r2SCAN+rVV10 predicts that Si-for-Hf substitution at the (010)-plane 180° ferroelectric domain wall in o-phase (Pca2_1) HfO₂ (Pbca-type wall (tetragonal X2⁻ mode changes sign, polar layers in register), net charge 0, defect at fractional position (0, 0, 0) of the nonpolar parent, wall area 106 Å² per defect) has a shortest bond of Si (at its best place at the wall) of 1.69 Å, a Bader charge of Si (at its best place at the wall) of 3.27 e, a shortest bond of Si (in its preferred domain) of 1.69 Å and a Bader charge of Si (in its preferred domain) of 3.27 e.